DFT results

At the LDA level, an atomically thin sheet of Ga2 S1 Se1 (No. 12) (1 layer) shows an E_vac − E_CBM of 4.1 eV.
According to PBE+D4, the (100) surface of Ca1 N2 (No. 139) (8.9 Å film) has a near-Fermi-level density of states (DOS, window half-width ≈ 0.2 eV) of 0.562 states/eV per atom.
According to PBE, the (010) surface of Li3 O6 Sb1 Zn2 (No. 12) (4.6 Å film) has a surface formation energy of 0.9 J m⁻².
According to PET-OMAD-S (machine-learned potential), the (112̄0) surface of Bi1 Lu2 Pt2 Sb1 (No. 160) (4.6 Å film) has a surface formation energy of 1.1 J m⁻².